Simulation summary

With r²SCAN, we obtain for Hf2WAl (P4/mmm) an average volume of hafnium atoms by Bader partitioning of 15.4 Å3, an average volume of tungsten atoms by Bader partitioning of 23.8 Å3 and an average volume of aluminum atoms by Bader partitioning of 19.9 Å3. Calculations on K2CuAs (Cmcm, orthorhombic) with r²SCAN+rVV10 yield an average volume of potassium atoms by Bader partitioning of 22.5 Å3, an average volume of copper atoms by Bader partitioning of 24.4 Å3 and an average volume of arsenic atoms by Bader partitioning of 39.0 Å3. With r²SCAN, we obtain for Ca4RhPd3 (P4/mmm, tetragonal) an average volume of calcium atoms by Bader partitioning of 13.2 Å3, an average volume of rhodium atoms by Bader partitioning of 29.3 Å3 and an average volume of palladium atoms by Bader partitioning of 28.5 Å3. With r²SCAN, we obtain for Mn5Al8 (I-43m, cubic) an average volume of manganese atoms by Bader partitioning of 15.8 Å3 and an average volume of aluminum atoms by Bader partitioning of 13.2 Å3. With r²SCAN, we obtain for Ca2TaWN5 (Cmc21, orthorhombic) an average volume of calcium atoms by Bader partitioning of 12.0 Å3, an average volume of tantalum atoms by Bader partitioning of 10.7 Å3, an average volume of tungsten atoms by Bader partitioning of 10.9 Å3 and an average volume of nitrogen atoms by Bader partitioning of 15.0 Å3. Calculations on Ag2ScTe3 (C2/m, monoclinic) with r²SCAN+rVV10 yield an average volume of silver atoms by Bader partitioning of 21.7 Å3, an average volume of scandium atoms by Bader partitioning of 11.8 Å3 and an average volume of tellurium atoms by Bader partitioning of 36.4 Å3. With r²SCAN, we obtain for Ta3GeB (Cmcm, orthorhombic) an average volume of tantalum atoms by Bader partitioning of 14.8 Å3, an average volume of germanium atoms by Bader partitioning of 18.7 Å3 and an average volume of boron atoms by Bader partitioning of 11.9 Å3. With r²SCAN+rVV10, we obtain for Rb3K2AgI6 (C2/m, monoclinic) an average volume of rubidium atoms by Bader partitioning of 30.4 Å3, an average volume of potassium atoms by Bader partitioning of 22.5 Å3, an average volume of silver atoms by Bader partitioning of 23.2 Å3 and an average volume of iodine atoms by Bader partitioning of 57.6 Å3. With r²SCAN+rVV10, we obtain for GdCBr (C2/m, monoclinic) an average volume of gadolinium atoms by Bader partitioning of 16.6 Å3, an average volume of carbon atoms by Bader partitioning of 14.0 Å3 and an average volume of bromine atoms by Bader partitioning of 35.7 Å3. Calculations on ZrNF (zirconium nitride fluoride) (P21/c, monoclinic) with r²SCAN yield an average volume of zirconium atoms by Bader partitioning of 10.8 Å3, an average volume of nitrogen atoms by Bader partitioning of 13.8 Å3 and an average volume of fluorine atoms by Bader partitioning of 13.4 Å3. With r²SCAN+rVV10, we obtain for Cs2Ag2Ni(SCN)6·2H2O (P21/c, monoclinic) an average volume of hydrogen atoms by Bader partitioning of 1.9 Å3 and an average volume of sulfur atoms by Bader partitioning of 26.6 Å3. With r²SCAN, we obtain for Gd3BiO7 (Cmcm, orthorhombic) an average volume of gadolinium atoms by Bader partitioning of 14.7 Å3, an average volume of bismuth atoms by Bader partitioning of 12.7 Å3 and an average volume of oxygen atoms by Bader partitioning of 14.4 Å3. Calculations on C4H8Cl3MnN (Cmc21, orthorhombic) with r²SCAN+rVV10 yield an average volume of nitrogen atoms by Bader partitioning of 10.8 Å3, an average volume of hydrogen atoms by Bader partitioning of 5.3 Å3, an average volume of manganese atoms by Bader partitioning of 11.1 Å3, an average volume of carbon atoms by Bader partitioning of 10.9 Å3 and an average volume of chlorine atoms by Bader partitioning of 30.1 Å3. With r²SCAN, we obtain for Sc3Hf2In3 (Immm, orthorhombic) an average volume of scandium atoms by Bader partitioning of 13.3 Å3, an average volume of hafnium atoms by Bader partitioning of 23.1 Å3 and an average volume of indium atoms by Bader partitioning of 31.0 Å3. With r²SCAN, we obtain for Au3In2Si (Cmcm, orthorhombic) an average volume of gold atoms by Bader partitioning of 22.9 Å3, an average volume of indium atoms by Bader partitioning of 19.8 Å3 and an average volume of silicon atoms by Bader partitioning of 14.3 Å3. With r²SCAN, we obtain for La8Co3Pt2 (C2/m, monoclinic) an average volume of lanthanum atoms by Bader partitioning of 29.2 Å3, an average volume of cobalt atoms by Bader partitioning of 24.9 Å3 and an average volume of platinum atoms by Bader partitioning of 41.3 Å3. Calculations on YAg2Ge2 (I4/mmm, tetragonal) with r²SCAN yield an average volume of yttrium atoms by Bader partitioning of 16.9 Å3, an average volume of silver atoms by Bader partitioning of 19.4 Å3 and an average volume of germanium atoms by Bader partitioning of 21.2 Å3. With r²SCAN+rVV10, we obtain for UPo3 (P21/m, monoclinic) an average volume of uranium atoms by Bader partitioning of 23.3 Å3 and an average volume of polonium atoms by Bader partitioning of 40.7 Å3. Calculations on Ra3Co(CN)3 (P63/m, hexagonal) with r²SCAN yield an average volume of radium atoms by Bader partitioning of 32.1 Å3, an average volume of cobalt atoms by Bader partitioning of 20.3 Å3, an average volume of carbon atoms by Bader partitioning of 11.7 Å3 and an average volume of nitrogen atoms by Bader partitioning of 20.5 Å3. With r²SCAN, we obtain for Sc2Cr4Ga3C3 (C2/c, monoclinic) an average volume of scandium atoms by Bader partitioning of 10.4 Å3, an average volume of chromium atoms by Bader partitioning of 10.0 Å3, an average volume of gallium atoms by Bader partitioning of 18.8 Å3 and an average volume of carbon atoms by Bader partitioning of 11.3 Å3. With r²SCAN+U, we obtain for CaCuMg6O8 (P4/mmm, tetragonal) an average volume of calcium atoms by Bader partitioning of 9.5 Å3, an average volume of copper atoms by Bader partitioning of 9.2 Å3, an average volume of magnesium atoms by Bader partitioning of 4.7 Å3 and an average volume of oxygen atoms by Bader partitioning of 14.1 Å3. With r²SCAN+rVV10, we obtain for W2MoS6 (P3m1, trigonal) an average volume of tungsten atoms by Bader partitioning of 12.7 Å3, an average volume of molybdenum atoms by Bader partitioning of 12.3 Å3 and an average volume of sulfur atoms by Bader partitioning of 21.7 Å3. With r²SCAN+rVV10, we obtain for CaPdBi3 (Amm2, orthorhombic) an average volume of calcium atoms by Bader partitioning of 15.4 Å3, an average volume of palladium atoms by Bader partitioning of 22.2 Å3 and an average volume of bismuth atoms by Bader partitioning of 34.4 Å3. With r²SCAN, we obtain for KY(BH4)4 (potassium yttrium borohydride) (Cmcm, orthorhombic) an average volume of potassium atoms by Bader partitioning of 22.1 Å3, an average volume of yttrium atoms by Bader partitioning of 13.7 Å3, an average volume of boron atoms by Bader partitioning of 3.9 Å3 and an average volume of hydrogen atoms by Bader partitioning of 11.4 Å3. With r²SCAN, we obtain for Ag5F (Cmmm, orthorhombic) an average volume of silver atoms by Bader partitioning of 17.3 Å3 and an average volume of fluorine atoms by Bader partitioning of 10.8 Å3. Calculations on PdPtCuAg (R3m, rhombohedral) with r²SCAN yield an average volume of palladium atoms by Bader partitioning of 15.8 Å3, an average volume of platinum atoms by Bader partitioning of 17.0 Å3, an average volume of copper atoms by Bader partitioning of 11.3 Å3 and an average volume of silver atoms by Bader partitioning of 15.0 Å3. Calculations on AgMo6S8 Chevrel phase with r²SCAN yield an average volume of silver atoms by Bader partitioning of 20.6 Å3, an average volume of molybdenum atoms by Bader partitioning of 13.2 Å3 and an average volume of sulfur atoms by Bader partitioning of 21.8 Å3. Calculations on Ti6Al2N (I4/mmm, tetragonal) with r²SCAN yield an average volume of titanium atoms by Bader partitioning of 13.1 Å3, an average volume of aluminum atoms by Bader partitioning of 22.8 Å3 and an average volume of nitrogen atoms by Bader partitioning of 11.8 Å3. Calculations on CaFeAs2O7 (P21/c, monoclinic) with r²SCAN+U yield an average volume of calcium atoms by Bader partitioning of 12.1 Å3, an average volume of iron atoms by Bader partitioning of 11.4 Å3, an average volume of arsenic atoms by Bader partitioning of 7.7 Å3 and an average volume of oxygen atoms by Bader partitioning of 15.6 Å3. With r²SCAN, we obtain for Sc3MoC4 (Immm, orthorhombic) an average volume of scandium atoms by Bader partitioning of 9.7 Å3, an average volume of molybdenum atoms by Bader partitioning of 16.0 Å3 and an average volume of carbon atoms by Bader partitioning of 12.6 Å3. Calculations on C6H20N2S6 (P2/c) with r²SCAN+rVV10 yield an average volume of carbon atoms by Bader partitioning of 9.3 Å3, an average volume of hydrogen atoms by Bader partitioning of 6.0 Å3, an average volume of nitrogen atoms by Bader partitioning of 8.8 Å3 and an average volume of sulfur atoms by Bader partitioning of 29.0 Å3. Calculations on Hf2Co2Pt2ZnAl (P-4m2, tetragonal) with r²SCAN yield an average volume of hafnium atoms by Bader partitioning of 12.4 Å3, an average volume of cobalt atoms by Bader partitioning of 14.5 Å3, an average volume of platinum atoms by Bader partitioning of 24.2 Å3, an average volume of zinc atoms by Bader partitioning of 12.4 Å3 and an average volume of aluminum atoms by Bader partitioning of 7.2 Å3.